* NaAg2TlSe2 (11-20) surface (space group P-3m1, No. 164), 8.9-Å-thick slab: HISS+SOC calculated minimum direct band gap 1.679 eV
* Zr2Ni2GeSb (space group I-42d), (110) surface, 4.2 Å film: PBEsol+DMFT calculated band gap Eg 0.0 eV
* Ti5Ru6As, (001) film, about 13 Å thick (on the ordered crystal's own axes), with Hf for the outermost Ti: r2SCAN workfunction 4.4 eV
* Y2Pt4NiGa3 (space group C222): HSE06 DOS within ~0.4 eV of EF 0.389 states/eV per atom
* CaCu4In8 (space group C2/m, No. 12), Ca(In)× (10-fold site), 26-atom simulation cell, with respect to the elemental phases: r2SCAN+SOC (remark: doubtful: it includes the strain energy of another functional's geometry) defect formation energy -0.5 eV
* Sc2Cu2Sn (space group P4/mbm, No. 127): TM (remark: doubtful: it includes the strain energy of another functional's geometry) enthalpy of formation -0.5 eV per atom
* A15 chromium: LDA DOS within ~0.4 eV of EF 0.816 states/eV per atom
* BaMn2Ge2 (space group I4/mmm, No. 139): HSEsol magnetic moment 1.6 μB per atom